DFT results

* RuP, (100) film, about 8 Å thick, with As for the outermost P: GGA-PBE electron work function 4.57 eV
* (11-20) HfZr surface (P-6m2, no. 187), 9.5 Å film: r2SCAN meta-GGA electron work function 3.12 eV
* (10-10) Hf2ZrC3 surface (P-3m1, no. 164), 8.5 Å film: GGA-PBE electron work function 3.86 eV
* (100) RuNiGe2 surface (P21, no. 4), 9.4 Å film: GGA-PBE electron work function 4.49 eV
* (010) WMoGeSi3 surface (Amm2, no. 38), 4.6 Å film: GGA-PBEsol electron work function 4.52 eV
* (10-10) TiMoN2 surface (P-3m1, no. 164), 9.8 Å film: GGA-PBEsol electron work function 4.29 eV
* (11-20) Ag3In surface (P-6m2, no. 187), 7.7 Å film: revPBE electron work function 3.73 eV
* ZrTiSi2 (Pmc21), (010) surface, 15.4 Å film: GGA-PBEsol electron work function 3.79 eV
* Ga2CO (P3m1), (11-20) surface, 8.3 Å film: WC (remark: doubtful) electron work function 5.08 eV
* NbCoTe2, 2D form: revPBE electron work function 4.29 eV
* (10-10) Sc2InN3 surface (P-3m1, no. 164), 5.6 Å film: r2SCAN meta-GGA electron work function 2.89 eV
* Ta, (111)-oriented film, about 10 Å thick: GGA-PBEsol electron work function 3.91 eV
* Ti2WSi6, (100)-oriented film, about 8 Å thick ({001} on the underlying tetragonal axes), with Ge for the outermost Si: GGA-PBE electron work function 4.68 eV
* (10-10) 4H-Cu surface (P63/mmc, no. 194), 8.9 Å film: DFT-LDA electron work function 5.02 eV; vs experiment: Cu (fcc, Fm-3m): work function 4.65 eV (polycrystal, photoelectric)
* TiVGe2Si2 (F222), (110) surface, 6.3 Å film: r2SCAN meta-GGA electron work function 4.71 eV
* (100) Pt2GeSi surface (Pmn21, no. 31), 9.1 Å film: GGA-PBE electron work function 4.81 eV